Computed values

Q: What does r2SCAN + spin-orbit coupling give for Hf2CuSi4 (Cmcm) (r2SCAN structure, axes c < a < b)?
A: The G/A (ballistic) across (001) is 0.352 ×10¹⁵ S/m², the G/A (ballistic) across (100) is 0.398 ×10¹⁵ S/m², the G/A (ballistic) across (010) is 0.165 ×10¹⁵ S/m², the G/A (ballistic) across (110) is 0.397 ×10¹⁵ S/m², the G/A (ballistic) across (101) is 0.336 ×10¹⁵ S/m² and the G/A (ballistic) across (011) is 0.352 ×10¹⁵ S/m².

Task: estimate the hybrid DFT (HSE06) result for Pb2Mg2Ba (P4/nmm) (r2SCAN-relaxed structure).
Answer: G/A (ballistic) across (001) 0.0348 ×10¹⁵ S/m², G/A (ballistic) across (100) 0.321 ×10¹⁵ S/m², G/A (ballistic) across (110) 0.279 ×10¹⁵ S/m², G/A (ballistic) across (101) 0.298 ×10¹⁵ S/m² and G/A (ballistic) across (111) 0.269 ×10¹⁵ S/m²

Q: What does DFT-PBEsol give for InPdLu (P-62m) (remark: not checked against measurements)?
A: The G/A (ballistic) across (0001) is 0.638 ×10¹⁵ S/m², the G/A (ballistic) across (10-10) is 0.357 ×10¹⁵ S/m², the G/A (ballistic) across (11-20) is 0.364 ×10¹⁵ S/m², the G/A (ballistic) across (10-11) is 0.627 ×10¹⁵ S/m² and the average Sharvin conductance per unit area over all plane orientations is 0.502 ×10¹⁵ S/m².

Q: What does LAK give for cubic ZrAl3 (remark: not checked against measurements)?
A: The G/A (ballistic) across (001) is 0.768 ×10¹⁵ S/m², the G/A (ballistic) across (110) is 0.765 ×10¹⁵ S/m², the G/A (ballistic) across (111) is 0.756 ×10¹⁵ S/m² and the average Sharvin conductance per unit area over all plane orientations is 0.767 ×10¹⁵ S/m².

Task: estimate the TASK result for rutile IrO2 (remark: not checked against measurements).
Answer: G/A (ballistic) across (001) 0.515 ×10¹⁵ S/m², G/A (ballistic) across (100) 0.686 ×10¹⁵ S/m², G/A (ballistic) across (110) 0.651 ×10¹⁵ S/m², G/A (ballistic) across (101) 0.573 ×10¹⁵ S/m², G/A (ballistic) across (111) 0.605 ×10¹⁵ S/m² and average Sharvin conductance per unit area over all plane orientations 0.625 ×10¹⁵ S/m²

Task: estimate the DFT (r2SCAN) result for ZrP2 (Pnma) (structure optimized with r2SCAN, axes chosen so that c > a > b).
Answer: G/A (ballistic) across (111) 0.148 ×10¹⁵ S/m²

Task: estimate the DFT (r2SCAN) result for eta-phase (Ni2Nb3Si) (r2SCAN-relaxed structure).
Answer: G/A (ballistic) across (001) 0.272 ×10¹⁵ S/m², G/A (ballistic) across (110) 0.276 ×10¹⁵ S/m² and G/A (ballistic) across (111) 0.280 ×10¹⁵ S/m²

Q: What does r2SCAN + spin-orbit coupling give for alpha-HgNa (r²SCAN meta-GGA geometry, axes labelled b, a, c from longest to shortest)?
A: The G/A (ballistic) across (001) is 0.385 ×10¹⁵ S/m², the G/A (ballistic) across (100) is 0.394 ×10¹⁵ S/m², the G/A (ballistic) across (010) is 0.229 ×10¹⁵ S/m², the G/A (ballistic) across (110) is 0.372 ×10¹⁵ S/m², the G/A (ballistic) across (101) is 0.422 ×10¹⁵ S/m² and the G/A (ballistic) across (011) is 0.365 ×10¹⁵ S/m².

Task: estimate the hybrid DFT (HSE06) result for IrBaGe3 (I4mm) (r2SCAN-relaxed structure).
Answer: G/A (ballistic) across (001) 0.401 ×10¹⁵ S/m², G/A (ballistic) across (100) 0.313 ×10¹⁵ S/m², G/A (ballistic) across (110) 0.302 ×10¹⁵ S/m², G/A (ballistic) across (101) 0.343 ×10¹⁵ S/m² and G/A (ballistic) across (111) 0.318 ×10¹⁵ S/m²

Task: estimate the LAK result for Rh3V (Pm-3m) (remark: not checked against measurements).
Answer: G/A (ballistic) across (001) 0.832 ×10¹⁵ S/m², G/A (ballistic) across (110) 0.773 ×10¹⁵ S/m², G/A (ballistic) across (111) 0.789 ×10¹⁵ S/m² and average Sharvin conductance per unit area over all plane orientations 0.797 ×10¹⁵ S/m²

Q: What does DFT (r2SCAN) give for Al5Mo (P6322) (r2SCAN-relaxed structure)?
A: The G/A (ballistic) across (0001) is 0.278 ×10¹⁵ S/m², the G/A (ballistic) across (10-10) is 0.307 ×10¹⁵ S/m², the G/A (ballistic) across (11-20) is 0.312 ×10¹⁵ S/m² and the G/A (ballistic) across (10-11) is 0.295 ×10¹⁵ S/m².

Task: estimate the LAK result for RhAs (Pnma) (structure optimized with r2SCAN, axes chosen so that c > a > b).
Answer: G/A (ballistic) across (001) 0.430 ×10¹⁵ S/m², G/A (ballistic) across (100) 0.280 ×10¹⁵ S/m², G/A (ballistic) across (010) 0.361 ×10¹⁵ S/m², G/A (ballistic) across (110) 0.348 ×10¹⁵ S/m², G/A (ballistic) across (101) 0.365 ×10¹⁵ S/m² and G/A (ballistic) across (011) 0.392 ×10¹⁵ S/m²

Task: estimate the LAK result for Hf2Ga (I4/mcm) (r2SCAN structure).
Answer: G/A (ballistic) across (001) 0.764 ×10¹⁵ S/m², G/A (ballistic) across (100) 0.503 ×10¹⁵ S/m², G/A (ballistic) across (110) 0.495 ×10¹⁵ S/m², G/A (ballistic) across (101) 0.714 ×10¹⁵ S/m² and G/A (ballistic) across (111) 0.681 ×10¹⁵ S/m²

Q: What does DFT (r2SCAN) give for Rh5Zr3 (Cmcm) (structure optimized with r2SCAN, axes chosen so that a > c > b)?
A: The G/A (ballistic) across (001) is 0.271 ×10¹⁵ S/m², the G/A (ballistic) across (100) is 0.308 ×10¹⁵ S/m², the G/A (ballistic) across (010) is 0.283 ×10¹⁵ S/m², the G/A (ballistic) across (110) is 0.296 ×10¹⁵ S/m², the G/A (ballistic) across (101) is 0.306 ×10¹⁵ S/m² and the G/A (ballistic) across (011) is 0.281 ×10¹⁵ S/m².

Q: What does LAK give for Pd2LaSi2 (I4/mmm) (r2SCAN-relaxed structure)?
A: The G/A (ballistic) across (001) is 0.735 ×10¹⁵ S/m², the G/A (ballistic) across (100) is 0.524 ×10¹⁵ S/m², the G/A (ballistic) across (110) is 0.511 ×10¹⁵ S/m², the G/A (ballistic) across (101) is 0.582 ×10¹⁵ S/m² and the G/A (ballistic) across (111) is 0.542 ×10¹⁵ S/m².

Q: What does DFT (r2SCAN) give for Zr3O (R-3c) (r2SCAN structure)?
A: The G/A (ballistic) across (0001) is 0.298 ×10¹⁵ S/m², the G/A (ballistic) across (10-10) is 0.172 ×10¹⁵ S/m², the G/A (ballistic) across (11-20) is 0.171 ×10¹⁵ S/m² and the G/A (ballistic) across (10-11) is 0.188 ×10¹⁵ S/m².

Q: What does LAK give for marcasite-type NiAs2 (r²SCAN meta-GGA geometry, axes labelled b, a, c from longest to shortest)?
A: The G/A (ballistic) across (111) is 0.412 ×10¹⁵ S/m².

Task: estimate the LAK result for PbZnBa (P63/mmc) (r2SCAN-relaxed structure).
Answer: G/A (ballistic) across (0001) 0.0333 ×10¹⁵ S/m², G/A (ballistic) across (10-10) 0.0611 ×10¹⁵ S/m², G/A (ballistic) across (11-20) 0.0617 ×10¹⁵ S/m² and G/A (ballistic) across (10-11) 0.0584 ×10¹⁵ S/m²

Task: estimate the DFT-PBEsol result for SnNiLa (Pnma) (structure optimized with r2SCAN, axes chosen so that a > c > b).
Answer: G/A (ballistic) across (001) 0.285 ×10¹⁵ S/m², G/A (ballistic) across (100) 0.381 ×10¹⁵ S/m², G/A (ballistic) across (010) 0.366 ×10¹⁵ S/m², G/A (ballistic) across (110) 0.356 ×10¹⁵ S/m², G/A (ballistic) across (101) 0.341 ×10¹⁵ S/m² and G/A (ballistic) across (011) 0.337 ×10¹⁵ S/m²

Q: What does LAK give for Ru3LuB2 (P6/mmm) (r2SCAN-relaxed structure)?
A: The G/A (ballistic) across (0001) is 0.800 ×10¹⁵ S/m², the G/A (ballistic) across (10-10) is 0.580 ×10¹⁵ S/m², the G/A (ballistic) across (11-20) is 0.583 ×10¹⁵ S/m² and the G/A (ballistic) across (10-11) is 0.748 ×10¹⁵ S/m².

Q: What does r2SCAN + spin-orbit coupling give for MgLu2Ge2 (P4/mbm) (r2SCAN-relaxed structure)?
A: The G/A (ballistic) across (001) is 0.285 ×10¹⁵ S/m², the G/A (ballistic) across (100) is 0.190 ×10¹⁵ S/m², the G/A (ballistic) across (110) is 0.179 ×10¹⁵ S/m², the G/A (ballistic) across (101) is 0.271 ×10¹⁵ S/m² and the G/A (ballistic) across (111) is 0.260 ×10¹⁵ S/m².

Q: What does DFT-PBEsol give for rock-salt NbC (Fm-3m) (r2SCAN-relaxed structure)?
A: The G/A (ballistic) across (001) is 0.921 ×10¹⁵ S/m², the G/A (ballistic) across (110) is 1.05 ×10¹⁵ S/m² and the G/A (ballistic) across (111) is 1.10 ×10¹⁵ S/m².

Q: What does hybrid DFT (HSE06) give for RuY3 (Pnma) (r²SCAN meta-GGA geometry, axes labelled b, a, c from longest to shortest)?
A: The G/A (ballistic) across (001) is 0.217 ×10¹⁵ S/m², the G/A (ballistic) across (100) is 0.168 ×10¹⁵ S/m², the G/A (ballistic) across (010) is 0.229 ×10¹⁵ S/m², the G/A (ballistic) across (110) is 0.190 ×10¹⁵ S/m², the G/A (ballistic) across (101) is 0.198 ×10¹⁵ S/m² and the G/A (ballistic) across (011) is 0.216 ×10¹⁵ S/m².

Q: What does r2SCAN + spin-orbit coupling give for ScAu2In (Fm-3m) (r2SCAN structure)?
A: The G/A (ballistic) across (001) is 0.624 ×10¹⁵ S/m², the G/A (ballistic) across (110) is 0.639 ×10¹⁵ S/m² and the G/A (ballistic) across (111) is 0.676 ×10¹⁵ S/m².